zinc blende ZnS (F-43m, cubic), Na substitutional on Zn complexed with a S-site vacancy, charge +1, atom: S with 3 Zn at 2.28 to 2.30 Å and 1 Na at 2.63 Å, 2.6 Å from the defect by DFT (r2SCAN) -> S Bader charge q (ground state) -1.01 e, shift in the QTAIM atomic charge of S from its value in the defect-free crystal -0.07 e
bare NiSi(010), in the setting Pnma, whose b is the shortest axis, S atom (bonded to 4 F, and to 2 Si of the surface) of intact adsorbed SF4, coverage 0.89 per nm² by r2SCAN on r2SCAN+rVV10 geometries (remark: the thin slab distorts; the surface is metastable, as it has a lower form; at best metastable, as a reacted form is lower) -> ground-state QTAIM charge of S 1.65 e, S Bader charge (core-hole state, incl. hole charge) 1.14 e, increase in the adsorbate's Bader electron population with the core hole (an overestimate of the charge transfer) 0.85
additional S atom in a-TiSi, one supercell, lowest-energy site, neighbors Ti 2.39, Ti 2.41, Ti 2.45, Ti 2.46, Ti 2.46, Ti 2.48 Å by DFT (r2SCAN) (remark: a most stable site has a host atom moved to another place, and a lower one may have been missed; a learned potential made the glass) -> q_Bader(S) -1.50 e, approximate partial atomic volume of sulfur 12.0 Å³, maximum atomic displacement in the host (occurring for Si) 3.50 Å
additional S atom in a-Ti42Si8N50, in one cell, at the most stable site, with nearby atoms Si 2.19, Ti 2.31, Ti 2.56 Å away by DFT (r2SCAN) (remark: a most stable site has a host atom moved to another place, and a lower one may have been missed; a learned potential made the glass) -> q_Bader(S) -1.16 e, approximate partial atomic volume of sulfur 4.5 Å³, maximum atomic displacement in the host (occurring for Si) 3.01 Å